DFT results

We ran RPBE-D3//r2SCAN+rVV10 on C2H6 adsorbed on fluorinated monoclinic HfO2(-111), with 18.3 F per nm² (coverage 0.76 per nm², intact) (remark: not checked against measurements; the surface is metastable, as it has a lower form) and found that its adsorption energy (negative if bound) is -0.22 eV.
When SiH2(NHtBu)2 adsorbed on TiN(111), with a full layer of O in the places of the next N, and H on one O in three (intact molecule, surface coverage 0.62 nm^-2) is calculated with r2SCAN+rVV10 (remark: not checked against measurements; an idealized termination), the adsorption energy (negative if bound) is -1.28 eV.
We ran r2SCAN+rVV10 on Zr(NEtMe)4 adsorbed on amorphous InGaZnO4 with 6.9 OH per nm² (intact molecule, surface coverage 0.43 nm^-2) (remark: not checked against measurements; one small patch, and a learned potential made the glass; the surface is metastable, as it has a lower form; at best metastable, as a reacted form is lower in r2SCAN+rVV10) and found that its adsorption energy (negative if bound) is -2.32 eV.
We ran RPBE-D3//r2SCAN+rVV10 on atomic Cl adsorbed on bare AlN(10-10) (coverage 1.08 per nm²) (remark: not checked against measurements) and found that its adsorption energy (negative if bound) is -2.98 eV and its adsorption energy (against half a free Cl2 molecule) is -1.69 eV.
When EtNH2 adsorbed on Si(100)-(2×1), with one OH and one H on each dimer, and every OH on the same side of the row (intact molecule, surface coverage 0.85 nm^-2) is calculated with ωB97M-V//r2SCAN+rVV10 (remark: not checked against measurements), the adsorption energy (negative if bound) is -0.77 eV.
We ran RPBE-D3//r2SCAN+rVV10 on adsorbed GaCl3 on hydroxylated bixbyite-type In2O3(111), 3.4 bridging OH/nm² (intact molecule, surface coverage 0.56 nm^-2) (remark: not checked against measurements; counts from the monomer, though the vapour can be largely dimers) and found that its adsorption energy (negative if bound) is -2.14 eV.
We ran optB88-vdW//rev-vdW-DF2 on MoOF2 adsorbed on Mo(110) precovered with 10.7 O per nm² (1.12 nm² cell) (remark: the same calculation in rev-vdW-DF2 missed its lab check on clean surfaces; the layer rearranges into a higher form than its reference, and a lower one may exist; an adsorbed state may be short-lived; the layer has a lower arrangement that the search missed) and found that its adsorption energy (negative if bound) is -2.96 eV and its change in adsorption energy from the clean surface (positive if weaker) is 1.48 eV.
We ran ωB97M-V//r2SCAN+rVV10 on benzotriazole adsorbed on hydroxylated anatase TiO2(001), with 4.7 terminal OH per nm² (coverage 0.78 per nm², intact) (remark: not checked against measurements; the real surface's reconstruction is left out) and found that its adsorption energy (negative if bound) is -1.17 eV.
We ran r2SCAN+rVV10 on AlEt3 adsorbed on a free monolayer of MoS2 (intact molecule, surface coverage 0.72 nm^-2) (remark: not checked against measurements; counts from the monomer, though the vapour can be largely dimers) and found that its adsorption energy (negative if bound) is -0.75 eV.
When α-cristobalite SiO2(101) with 4.9 Si-H per nm² and adsorbed HCl (intact molecule, surface coverage 0.61 nm^-2) is calculated with ωB97M-V//r2SCAN+rVV10 (remark: not checked against measurements), the adsorption energy (negative if bound) is -0.25 eV.
When GaMe3 adsorbed on Si0.5Ge0.5(100), with OH on each dimer's Si and H on its Ge, on alternate sides of the row (intact molecule, surface coverage 0.82 nm^-2) is calculated with rev-vdW-DF2//r2SCAN+rVV10 (remark: not checked against measurements; one random arrangement of the alloy), the adsorption energy (negative if bound) is -0.85 eV.
When Ru(EtCp)2 adsorbed on Ru(10-15) is calculated with optB88-vdW//rev-vdW-DF2 (remark: the same calculation in rev-vdW-DF2 missed its lab check), the adsorption energy (negative if bound) is -2.86 eV and the formation energy (against Ru(s), CH4(g) and H2(g)) is 11.25 eV.
When RuCp2 adsorbed on fluorinated β-Ga2O3(010), with 2.9 terminal F and 8.7 bridging F per nm² (intact molecule, surface coverage 0.73 nm^-2) is calculated with HSE06-D3//r2SCAN+rVV10 (remark: not checked against measurements; the surface is metastable, as it has a lower form; a bond of the surface opens), the adsorption energy (negative if bound) is -1.45 eV.
When AlCl3 adsorbed on a clean amorphous Al2O3 surface (intact molecule, surface coverage 0.90 nm^-2) is calculated with RPBE-D3//r2SCAN+rVV10 (remark: not checked against measurements; partly dissociated, with a bond stretched by over 18%; one small patch, and a learned potential made the glass; counts from the monomer, though the vapour can be largely dimers; a bond of the surface opens), the adsorption energy (negative if bound) is -3.15 eV.
We ran optB88-vdW//rev-vdW-DF2 on SiBr2Cl2 adsorbed on Si-terminated tetragonal WSi2(112) (remark: the same calculation in rev-vdW-DF2 missed its lab check) and found that its adsorption energy (negative if bound) is -0.60 eV and its formation energy (against HCl(g), SiH4(g), HBr(g) and H2(g)) is -3.76 eV.
We ran HSE06-D3//r2SCAN+rVV10 on Si2Cl6/fluorinated m-ZrO2(-111) (18.0 F nm⁻²) (intact molecule, surface coverage 0.75 nm^-2) (remark: not checked against measurements; the surface is metastable, as it has a lower form) and found that its adsorption energy (negative if bound) is -0.72 eV.
We ran RPBE//rev-vdW-DF2 on CH3CH2OH adsorbed on Ir(111) (remark: the same calculation in rev-vdW-DF2 missed its lab check) and found that its adsorption energy (negative if bound) is 0.04 eV and its formation energy (against CH4(g), H2O(g) and H2(g)) is 1.97 eV.
We ran HSE06-D3//r2SCAN+rVV10 on Mo(CO)6 adsorbed on β-Si3N4(0001) carrying 6.0 F atoms and 6.0 NH groups per square nanometre (intact molecule, surface coverage 0.67 nm^-2) (remark: not checked against measurements) and found that its adsorption energy (negative if bound) is -0.58 eV.
When NO adsorbed on the Mo/N-terminated (001) surface of β-Mo2N is calculated with optB88-vdW//rev-vdW-DF2 (remark: the same calculation in rev-vdW-DF2 missed its lab check), the adsorption energy (negative if bound) is -3.75 eV and the formation energy (against NH3(g), H2O(g) and H2(g)) is 0.35 eV.
When AlH(CH3)I adsorbed on Al-terminated θ-CuAl2(001) is calculated with rev-vdW-DF2 (remark: this method missed its lab check), the adsorption energy (negative if bound) is -1.88 eV and the formation energy (against Al(s), CH4(g), HI(g) and H2(g)) is -1.78 eV.
When SiCl2 adsorbed on bare W(110) (coverage 0.88 per nm², intact) is calculated with rev-vdW-DF2 (remark: the same calculation in r2SCAN+rVV10 missed its lab check; at best metastable, as a reacted form is lower in r2SCAN+rVV10), the adsorption energy (negative if bound) is -3.08 eV.
When SO2 adsorbed on bare Ge(100), with buckled dimers (p(2×2)) (coverage 0.78 per nm², intact) is calculated with RPBE-D3//r2SCAN+rVV10 (remark: the same calculation in r2SCAN+rVV10 missed its lab check), the adsorption energy (negative if bound) is -0.95 eV.
We ran RPBE//rev-vdW-DF2 on Ni/Si-terminated NiSi(111) with adsorbed CO2 (remark: the same calculation in rev-vdW-DF2 missed its lab check) and found that its adsorption energy (negative if bound) is -0.30 eV and its formation energy (against H2O(g), CH4(g) and H2(g)) is 1.72 eV.